- amorphous mixed oxide of indium, gallium and zinc in the atomic proportions 2:3:1, O atom (neighbours Ga at 1.79 Å (which has 4 O), In at 2.09 Å (6 O); 3.47 Å from the defect) at an O vacancy (charge +2; the missing O was bonded to 1 In, 1 Ga and 1 Zn; nearest metals In at 2.8 Å, Zn at 2.9 Å, Ga at 3.1 Å, In at 3.3 Å and Ga at 3.5 Å): LAK ΔSCF on r2SCAN geometries (remark: not checked against measurements; a learned potential made the glass; includes a lasting rearrangement of the glass; without the cell's charged background, about 0.2 eV higher per unit of positive charge) ΔEB(O 1s) with respect to the pristine-film O average -0.39 eV
- amorphous mixed oxide of indium, gallium and zinc in the atomic proportions 1:3:6, O atom (bonded to 1 In, 1 Ga and 1 Zn at 1.83 to 2.18 Å), undefected host, quenched structure no. 3: r2SCAN with semicore states (remark: such values missed their lab check; a learned potential made the glass) electric quadrupole coupling constant C_Q of the O-17 nucleus 5.24 MHz
- Sc-doped wurtzite AlN with Sc on 20.8% of cation sites, zero pressure, single Al₃₈Sc₁₀N₄₈ SQS realization, uniform (no nucleation or domain walls) switching through the layered hexagonal structure: r2SCAN+rVV10 (remark: this method missed its lab check; real films switch at far lower fields) ideal coercive field from the steepest point of the switching energy profile, forward 20.1 MV/cm, backward-switching intrinsic Ec, from the steepest gradient of the energy–polarization path 20.0 MV/cm
- cleavage of the Si-N bond in Si(NH₂)₃-NHSiH₃ (Si3N4 cluster model) by aqueous HF in the presence of acetic acid, 3 extra explicit H2O, [preassociated etchant] = 1 M, associative mechanism: PBE0-D3(BJ)/SMD//B3LYP-D4 (remark: this method missed its lab check) G(reactant complex) − G(separated reactants) at 25 °C -18.1 kJ/mol, G_rel of the 1st TS (forming Si–F bond, 25 °C, zero at separated reactants) 1.8 kJ/mol, relative Gibbs energy of intermediate 1 (adduct, 25 °C, separated reactants = 0) -56.3 kJ/mol, relative free energy of the second transition structure (H transfer) at 25 °C, with the sum of the isolated reactants set to zero -41.1 kJ/mol, second-intermediate free energy referenced to the free reactants (adduct, 25 °C) -49.4 kJ/mol, Gibbs energy ΔG of the Si–N bond-breaking transition state TS3 at 25 °C referenced to infinitely separated reactants -25.1 kJ/mol
- 3C-SiC, Sr substituting for C, charge state +4, free-carrier scattering neglected, defect concentration 1 × 10²⁰ cm⁻³: HSE06 (partly with r2SCAN force constants) + T-matrix and Boltzmann transport (remark: the same calculation in r2SCAN missed its lab check on dopants that give free carriers; from a small supercell, whose images affect the defect strongly; rough, as an atom is too loosely held to be harmonic) lattice thermal conductivity at 300 K with defect scattering from the mass difference only 225 W/(m·K)
- cyclo[CH(SiI₂)CHCHCHCH](ads) on RhSi(011) (Si-terminated, MnP prototype, b < a < c): optB88-vdW//rev-vdW-DF2 (remark: the same calculation in rev-vdW-DF2 missed its lab check) E_f (vs. HI(g), SiH₄(g), CH₄(g), H₂(g)) 1.22 eV
- free-standing rock-salt (Fm-3m) MgO(210) slab with 5 cation layers, clean slab: r2SCAN+rVV10 (remark: not checked against measurements; the k-mesh can miss a band edge) ionisation potential averaged over the two faces 5.49 eV, electron affinity referenced to the mean vacuum level of the two surfaces 2.22 eV, computed electronic band gap (counting any surface states) 3.26 eV
- monoclinic (P21/c) ZrO2 with Sr on 6.25% of the cation sites and compensating vacancies on 3.12% of the O sites, clamped to the polar phase's (001) plane at +2% biaxial strain, in its own lowest orientation, one quasi-random Zr30Sr2O62 cell: r2SCAN+rVV10 (remark: the monoclinic phase is strongly distorted) crystal volume per cation-sublattice site 35.69 Å^3, σin-plane, mean (+ tensile, − compressive) 0.2 GPa
- HfO₂ (T phase, P42/nmc symmetry), on a (101) polar-phase template at -2% epitaxial strain, each phase in its own minimum-energy orientation: r2SCAN+rVV10 ρ 10.786 g/cm3, effective polar phonon frequency ω_eff 193 cm-1
- ZrO₂ (polar orthorhombic Pca2₁) doped with Gd on 6.25% of the cation sublattice and charge-balanced by vacancies on 1.56% of O sites, ε = +2% (biaxial), (111) film, Zr₃₀Gd₂O₆₃ SQS supercell, uniform P reversal, spacer and polar layers trading places: HSE06 on r2SCAN+rVV10 geometries (remark: 4f levels left out) computed electronic band gap (at the transition state) 5.38 eV
- clean (0001) surface of ruthenium, C atom (bonded to 2 C and N, and to Ru of the surface; C-C 1.42 to 1.44 Å, C-N 1.42 Å, C-surface Ru 2.35 Å) of intact adsorbed benzotriazole, surface coverage 0.99 nm⁻²: r2SCAN ΔSCF on r2SCAN+rVV10 geometries (remark: not checked against measurements) core-level C 1s binding-energy shift (relative to C bonded to N and 2 C in gaseous benzotriazole, 1.36, 1.39 and 1.41 Å from its heavy neighbours, after adding the adsorbate-free surface's work function) -1.23 eV, initial-state part of the C 1s shift (relative to C bonded to N and 2 C in gaseous benzotriazole, 1.36, 1.39 and 1.41 Å from its heavy neighbours, after adding the adsorbate-free surface's work function) 1.90 eV, final-state (screening) part of the C 1s shift (relative to C bonded to N and 2 C in gaseous benzotriazole, 1.36, 1.39 and 1.41 Å from its heavy neighbours, after adding the adsorbate-free surface's work function) -3.13 eV
- amorphous mixed oxide of indium, gallium and zinc in the atomic proportions 2:1:3, Ga atom (bonded to 4 O at 1.82 to 1.85 Å), undefected host, quenched structure no. 1: LAK on r2SCAN geometries (remark: such values missed their lab check; a learned potential made the glass) NQCC C_Q for Ga-71 16.8 MHz